Computed values

In2GaAlSb4 (P-4m2)
functional: hybrid DFT (HSE06)
computed lowest direct band-gap energy E_dir: 0.768 eV